Computed values

crystal & space group & system & method & remark & result \\
\hline
Tl$_2$SnF$_2$Cl$_4$ & C2/m & (001)-plane biaxial strain: +2% & vdW-DF-cx & - & hole mass (harmonic mean over directions) 0.755 m_e \\
Nb$_2$O$_5$ & P$\bar{1}$ & at 4 gigapascals & AK13 & - & hole mass (harmonic mean over directions) 2.346 m_e \\
TiSn$_3$S$_7$Se & R3m & -1% uniaxial deformation along [0001] & LAK & doubtful & hole mass (harmonic mean over directions) 1.091 m_e \\
C$_6$H$_{12}$N$_3$OP & R3m & at 4 gigapascals & r2SCAN+D3(BJ) & - & hole mass (harmonic mean over directions) 1.859 m_e \\
NaBaHgBi & F$\bar{4}$3m & (111)-plane biaxial strain: +1.5% & LMBJ & - & hole mass (harmonic mean over directions) 0.599 m_e \\
Ca2Ge3O8 & C2/m & - & DFT-r2SCAN & doubtful & hole mass (harmonic mean over directions) 2.467 m_e \\
C$_{20}$H$_{28}$Br$_2$O$_4$ & P2$_1$/c & - & SCAN+rVV10 & doubtful & hole mass (harmonic mean over directions) 4.845 m_e \\
Na2AgTlF6 & R3 & -1% biaxial strain in the (11-20) plane & DFT-r2SCAN & doubtful & hole mass (harmonic mean over directions) 8.286 m_e \\
NaLiZnS$_2$ & P3m1 & (0001)-plane biaxial strain: -0.75% & DFT-PBEsol & - & hole mass (harmonic mean over directions) 0.694 m_e; energy relative to the unstrained cell 0.738 meV/atom; mean in-plane stress, positive in tension -0.891 GPa \\
SrSiCl$_6$ & Fm$\bar{3}$m & cell parameters taken from BaSiCl$_6$ & DFT-r2SCAN & doubtful & hole mass (harmonic mean over directions) 2.671 m_e \\
SrPdBr6 & R-3m & - & GLLB-SC & - & hole mass (harmonic mean over directions) 2.527 m_e \\
Hf$_2$TiSiC$_4$ & P3m1 & 30% unlike-species pairs, P3m1 ordering & DFT-r2SCAN & - & hole mass (harmonic mean over directions) 2.239 m_e; energy relative to the P3m1 order with 20% unlike pairs -17.81 meV/atom \\